PET-OMat-S (machine-learned potential) gives MoIr₃Si₅ (P3m1, #156) (remark: without LO-TO splitting) a top zone-centre optical mode of 349 cm-1. LDA predicts that TaW₂Mo₅ (P4/mmm, #123) has a density of states within about 0.4 eV of the Fermi energy of 0.500 states/eV per atom. PBEsol+DMFT predicts that BaPdF₅ (Immm, #71) has a largest lasting magnetic moment of any d shell in the paramagnetic regime of 0.877 Bohr magnetons and a maximum instantaneous local moment of a d shell of 1.158 Bohr magnetons. HSE06 gives Au₆In₂Ag (C2/m, #12) a V/N of 19 Å^3/atom. PBEsol predicts that MgCd3Zn2Te6 (Cm) has a reciprocal of the direction-averaged inverse hole effective mass of 0.227 m₀. SevenNet-0 (machine-learned potential) gives Mo₄NiGaC₂ (P-6m2, #187) a VRH shear modulus G of 52.78 GPa, a Young's modulus (Voigt–Reuss–Hill average) of 146.4 GPa, a c11 of 268.6 GPa, a c12 of 155.6 GPa, a c13 of 198.1 GPa and a c33 of 339.0 GPa. rVV10 predicts that Co₂Ga₂Se₅ (P-3m1, #164) (pressurized to 4.5 GPa) has a spin polarization around the Fermi energy of 86.68 % and a maximum spin magnetic moment on a single atom of 0.981 Bohr magnetons. LDA+U gives FeO₄ (I-42m, #121) a V/N of 11 Å^3/atom. PBEsol gives Pt₄Au₃Sn (I4/mmm, #139) a bulk modulus B_0 of 213 GPa. PBEsol+DMFT predicts that BaNiPdP4 (I-4m2) (-1.5% uniaxial strain along [100]) has a largest lasting magnetic moment of any d shell in the paramagnetic regime of 0.058 Bohr magnetons, a maximum instantaneous local moment of a d shell of 0.977 Bohr magnetons and a quasiparticle mass enhancement of 1.105. MGGAC predicts that PuPt5 (R3m) has a density of states within about 0.4 eV of the Fermi energy of 1.030 states/eV per atom and a maximum spin magnetic moment on a single atom of 4.557 Bohr magnetons. PET-OMat-S (machine-learned potential) gives LiSc₄Co₂ (R-3m, #166) (remark: without LO-TO splitting) a top zone-centre optical mode of 418 cm-1. rVV10 gives W2Re2S3Te5 (P3m1) a formation energy per atom of -0.1 eV per atom. r²SCAN predicts that SnCd₄SeTe₄ (I4/mmm, #139) (at the lattice parameters of SnGe₄SeTe₄) has a density of states within about 0.2 eV of the Fermi energy of 0.204 states/eV per atom. PBEsol+SOC gives Hf₂CAs (P6₃/mmc, #194) (biaxially strained by +2% in the (0001) plane) a V/N of 16 Å^3/atom. HSE06 gives KTlInTiCl6 (R3) a magnetic moment per atom of 0.1 μB/atom. HISS predicts that TaW₃S₄Se₄ (Imm2, #44) (biaxially strained by -1.6% in the (010) plane) has a theoretical VBM–CBM gap of 0.0 eV. HSE06 predicts that HfTiMo₂O₁₀ (P-1, #2) (+1.6% strain applied along the [001] axis) has a V/N of 16 Å^3/atom. r²SCAN predicts that Au2In3Sb2 (Fmm2) (at 6 GPa) has a V/N of 22 Å^3/atom. MS2 predicts that zincblende Sn₀.₅Ge₀.₅ (remark: doubtful: it includes the strain energy of another functional's geometry) has a total-energy difference E − E_Amm2 of -89.08 meV/atom. PBEsol+D3 gives La₂SnBr₂ (R-3m, #166) (biaxially strained by -2% in the (0001) plane) a theoretical VBM–CBM gap of 0.0 eV. WC gives Ag3PO4 (P-43n) (+0.8% uniaxial strain along [001]) (remark: doubtful: the gap is so narrow that the bands may be crossed or inverted) a theoretical minimum vertical band gap of 0.211 eV. r²SCAN predicts that Ruddlesden–Popper Sr₄Ti₃O₁₀ ([110]–[001] shear strain: +3%) has a theoretical minimum vertical band gap of 2.564 eV. As measured, BaMoO4 (I41/a) has a formation enthalpy of -1548 kJ/mol. r2SCAN-L gives BaMoO4 (I41/amd) a formation energy per atom of -2.7 eV per atom.